First-principles data

Q: What does band alignment (HSE06, as a correction to r2SCAN) give for the (111) surface of cubic La2O3 (Ia-3)?
A: The barrier for electrons from GaN by HSE06 is 2.20 eV, the barrier for holes from GaN by HSE06 is -0.46 eV and the limiting barrier from GaN by HSE06 at the most stable face is -0.46 eV.

Q: What does DFT-r2SCAN give for the monoclinic Ba₂GaPd (1 0 1) surface (#11)?
A: The surface energy is 0.47 J/m².

Q: What does r2SCAN+rVV10 give for cubic B₃₁GeP₃₂ (#215)?
A: The shear modulus is 141 GPa and the Young's modulus is 331 GPa.

Task: estimate the DFT-r2SCAN result for Ti4GaAs (P-6m2).
Answer: bulk modulus 132 GPa

Q: What does r2SCAN+rVV10 give for the tetragonal Ag₂GeHgSe₄ (1 0 0) surface (#82)?
A: The surface energy is 0.43 J/m².

Q: What does r2SCAN+rVV10 give for the (11-23) surface of RbBa2Ca2H9 (R-3m)?
A: The ionization potential is 4.51 eV.

Q: What does DFT-HSE06 give for tetragonal AsCu₂LiS₄ (#121)?
A: The formation energy is -0.52 eV per atom.

Task: estimate the DFT-r2SCAN result for CsLuO2 (P63/mmc).
Answer: density 7.96 g/cm³, energy above competing phases -4 meV/atom and cohesive energy 5.51 eV/atom
Experiment gives CsLuO2 (phase not stated) a density of 7.8 g/cm³.

Task: estimate the the study of doping limits (r2SCAN, against HSE06's band edges) result for Sr2Cu3TaO6 (P63/mcm).
Answer: p-type doping limit above the valence-band top 0.00 eV and n-type doping limit below the conduction-band bottom 1.33 eV

Task: estimate the DFT-r2SCAN result for Mg3Pt6HgGa2 (P4/mmm).
Answer: shear modulus 64 GPa and Young's modulus 169 GPa

Q: What does DFT-r2SCAN give for orthorhombic AlCa₂GaO₅ (#46)?
A: The formation energy is -2.98 eV per atom.

Task: estimate the DFT-r2SCAN result for trigonal Ag₅In₁₆Ni₈Zn (#156).
Answer: density 8.67 g/cm³, energy above competing phases 23 meV/atom, cohesive energy 3.20 eV/atom and states at Fermi level 0.28 per eV per atom